According to r²SCAN, t-ZrO2 (uniaxial ε_[110] = +3.6%, ε_⊥ = 0) (remark: doubtful) has a harmonic average of the effective mass of holes over crystal directions of 1.373 m_0.